Simulation summary

We ran r²SCAN on Ga3 Ge2 Pt1 Sr3 [#189] and found that its width of hyperbolic range is 0.00 eV and its mean interband ε2 from 800 to 2500 nm is 23.
We ran r²SCAN on La2Pt6Ge [C2/m] and found that its width of hyperbolic range is 0.00 eV and its mean interband ε2 from 800 to 2500 nm is 32.
When Al3 Cu1 La2 Pt4 [#115] is calculated with r²SCAN, the width of hyperbolic range is 0.00 eV and the mean interband ε2 from 800 to 2500 nm is 37.
We ran r²SCAN on Ge2 Pd2 Pt3 [#12] and found that its width of hyperbolic range is 0.00 eV and its mean interband ε2 from 800 to 2500 nm is 30.
We ran r²SCAN on Ag1 Au1 In1 Sr1 [#160] and found that its width of hyperbolic range is 0.00 eV and its mean interband ε2 from 800 to 2500 nm is 25.
When Ca2 Ga2 Rh1 [#12] is calculated with r²SCAN, the width of hyperbolic range is 0.00 eV and the mean interband ε2 from 800 to 2500 nm is 34.
We ran r²SCAN on Sr2Rh3AuSn4 [P-4m2] and found that its width of hyperbolic range is 0.00 eV and its mean interband ε2 from 800 to 2500 nm is 36.
We ran r²SCAN on MgZr2Rh5B2 [P4/mbm] and found that its width of hyperbolic range is 0.10 eV and its mean interband ε2 from 800 to 2500 nm is 32.
We ran r²SCAN on Mg2IrAg [P4/mmm] and found that its width of hyperbolic range is 0.00 eV and its mean interband ε2 from 800 to 2500 nm is 29.
When Ca1 Cu3 Ga2 [#191] is calculated with r²SCAN, the width of hyperbolic range is 0.00 eV and the mean interband ε2 from 800 to 2500 nm is 37.
We ran r²SCAN on Pd2 Pt3 Sc4 [#12] and found that its width of hyperbolic range is 0.00 eV and its mean interband ε2 from 800 to 2500 nm is 40.
We ran r²SCAN on Cu4 Rh1 Zn5 [#123] and found that its width of hyperbolic range is 0.00 eV and its mean interband ε2 from 800 to 2500 nm is 40.
We ran r²SCAN on In8 Pd1 Sr2 [#123] and found that its width of hyperbolic range is 0.00 eV and its mean interband ε2 from 800 to 2500 nm is 60.
We ran r2SCAN+rVV10 on In6 Sb2 Zn1 [#189] and found that its width of hyperbolic range is 0.00 eV and its mean interband ε2 from 800 to 2500 nm is 78.
When Au6 Ga1 Sr1 [#166] is calculated with r²SCAN, the width of hyperbolic range is 0.00 eV and the mean interband ε2 from 800 to 2500 nm is 43.
We ran r²SCAN on Au2 Sn2 Sr1 [#11] and found that its width of hyperbolic range is 0.00 eV and its mean interband ε2 from 800 to 2500 nm is 28.